* lithium and indium co-doped ZnO, hexagonal BN-like polymorph with planarity enforced, 25% and 25% of cation sites respectively, cell and ions relaxed to zero stress, single Zn24Li12In12O48 SQS cell: r2SCAN+rVV10 effective coordination number (ECN) of O 4.3, average bond distance of O to its bonded neighbors 2.050 Å
* lithium and scandium co-doped ZnO, hexagonal BN-like polymorph with planarity enforced, 16.7% and 16.7% of cation sites respectively, cell and ions relaxed to zero stress, single Zn32Li8Sc8O48 SQS cell: r2SCAN+rVV10 effective coordination number (ECN) of O 4.5, average bond distance of O to its bonded neighbors 2.034 Å